DFT results

When an O atom (bonded to 1 In and 2 Ga; 3.34 Å from the defect) at interstitial H (charge +1; as a hydroxyl; nearest metals Ga at 2.3 Å, In at 2.4 Å, Ga at 2.5 Å, In at 2.7 Å and Ga at 2.8 Å) in amorphous ternary oxide containing indium and gallium in a mole ratio of 1 to 5 is calculated with LAK on r2SCAN geometries (remark: such values missed their lab check; a learned potential made the glass), the quadrupole coupling C_Q of ¹⁷O is 3.68 MHz. When V_In near the interface of coherently strained In<sub>0.5</sub>Ga<sub>0.5</sub>As on InP(001) (5.1 Å from interface 1 on the In<sub>0.5</sub>Ga<sub>0.5</sub>As side, site with 4 As neighbors) is calculated with HSE06 (remark: one site in one model; the defect moves or rebonds away from this site), the net spin moment (charge state +1) is 0.00 μB and the shortest distance across the vacancy, As-As (charge state +1) is 2.47 Å. We ran r²SCAN on interstitial H in amorphous In-Zn oxide (In:Zn = 1:5) (remark: a learned potential made the glass; not checked against measurements; some of its traps are shallow in r2SCAN, and may ionise in a larger cell) and found that its standard deviation over sites of the energy as a hydroxyl beside two trapped electrons less that as a hydride (charge -1) is 0.44 eV. We ran r²SCAN on the recoil ejection of AlBr2 from the surface of initially clean Al(111) with 4.8 Br atoms added per nm² (kick along the outward surface normal applied to AlBr<sub>2</sub> as a unit, 1 Al-Al and 1 Al-Br surface bonds, Al 0.98 Å beneath the topmost atom, 0.83 nm² supercell, T = 0 K) and found that its length of its Al-Al bond to the surface (before the kick) is 2.57 Å, its length of its Al-Br bond to the surface (before the kick) is 2.43 Å, its mean Al-Br bond length within the group (before the kick) is 2.30 Å, its total Bader charge of the group (before the kick) is 0.43 e, its Bader charge of the kicked Al (before the kick) is 1.98 e and its mean Bader charge of the Al bonded to it (before the kick) is -0.36 e. When the third transition state in the aqueous cleavage of the Si-N bond of SiF3-N(SiH3)2 (a cluster model of silicon nitride) by water (helped by acetic acid) (3 further explicit waters, etchant at 1 mol/L, associative path; at this point: H transfer) is calculated with B3LYP-D4/C-PCM, the Si-N distance (bond to the leaving group) is 1.820 Å and the magnitude of the imaginary frequency is 996 cm-1. We ran HSE06 on the (Ga<sub>As</sub> + As<sub>Ga</sub>) complex in zinc-blende gallium arsenide (charge -1, spin 1/2, about C3v symmetry, nucleus: As with 4 Ga at 2.45 to 2.46 Å, 3.93 Å from the atom with the most spin, mean of 6 alike) (remark: this charge is never the stable one; the isotropic part lacks core polarization; in a test radical the isotropic part was over 25% off the all-electron value) and found that its principal ⁷⁵As hyperfine value (smallest in size) is 63.1 MHz, its principal ⁷⁵As hyperfine value (middle in size) is 65.0 MHz and its principal ⁷⁵As hyperfine value (largest in size) is 74.5 MHz. We ran PBEsol ΔSCF on r2SCAN+rVV10 geometries on an N atom (in a molecule with no bond to the surface; bonded to H and 2 Si; donating an H bond to O) of intact adsorbed SiMe3(NHSiMe3) on hydroxylated α-Al2O3(0001), with 15.3 bridging OH per nm² (coverage 0.73 per nm²) (remark: not checked against measurements) and found that its core-level N 1s binding-energy shift (relative to N bonded to H and 2 Si in gaseous SiMe3(NHSiMe3)) is -1.17 eV. When a Ga atom (bonded to 4 O at 1.89 to 2.01 Å and 1 S at 2.24 Å; bonded to the added S; 0.7 Å into the amorphous InGaZnO4 from the interface) at an O vacancy with added S (charge 0; 2.6 Å into the amorphous InGaZnO4 from the interface) in a stack of amorphous Al2O3 on amorphous InGaZnO4 is calculated with PBEsol ΔSCF on HSE06 geometries (remark: atoms' shifts narrowly missed their lab check; one small model of the interface), the core-level Ga 2p binding-energy shift (relative to the mean line inside the amorphous InGaZnO4 without the defect) is -0.12 eV, the initial-state part of the Ga 2p shift (relative to the mean line inside the amorphous InGaZnO4 without the defect) is 0.02 eV and the final-state (screening) part of the Ga 2p shift (relative to the mean line inside the amorphous InGaZnO4 without the defect) is -0.14 eV. When the (Si<sub>Ge</sub> + Ga<sub>Ge</sub>) complex in rutile germanium dioxide (charge-state-specific ground-state geometry) is calculated with HSEsol (remark: not checked against measurements), the relaxation volume (charge +1, Fermi level at the valence band top) is 0.5 Å³ and the relaxation volume (charge +1, Fermi level at the conduction band bottom) is 8.8 Å³. When the (H<sub>i</sub> + N<sub>O</sub>) complex in c-indium oxide (total spin moment of 1 μB in the +1 charge state and 0 μB in the 0 charge state, with a metastable structure in the +1 charge state) is calculated with HSE06 (remark: one charge is never the lowest (negative U); the host also self-traps holes; such barriers missed their lab check, and real ones can be far lower), the Marcus capture barrier (hole capture at charge 0) is 0.00 eV. We ran r2SCAN+rVV10 on the reaction Al-N-H* + SiH2Cl2 → Al-N-SiH2Cl* + HCl (next cycle's ligand exchange; following N-H* + AlMe3 → N-AlMe2* + CH4 and then N-AlMe2* + NH3 → N-AlMe(NH2)* + CH4 and then N-AlMe(NH2)* + NH3 → N-Al(NH2)2* + CH4; the grafted Al is bonded to one N and two NH2 of the surface) on β-Si<sub>3</sub>N<sub>4</sub>(0001) (NH<sub>2</sub>: 6.0/nm², NH: 6.0/nm²) (computational cell spanning 1.50 nm^2) and found that its zero-point correction to the activation barrier (from the adsorbed state) is -0.03 eV, its zero-point correction to the transition-state energy (relative to the separated reactants) is 0.06 eV, its zero-point correction to the adsorption energy before reaction is 0.09 eV and its zero-point correction to the reaction energy (from the separated reactants to the separated products) is -0.12 eV. We ran ωB97M-V/SMD//B3LYP-D4 on the second TS in the Si-O bond-breaking reaction of the SiO<sub>2</sub> model cluster SiF<sub>3</sub>-OSi(OH)<sub>3</sub> with OH⁻(aq) (no further explicit waters, etchant at 1 mol/L, associative path; at this point: Si-O breaks and H transfer) and found that its Si-O Wiberg bond order (bond to the leaving group) is 0.12, its intrinsic atomic orbital charge on the central Si is 2.09 e and its intrinsic atomic orbital charge on the leaving O is -1.12 e.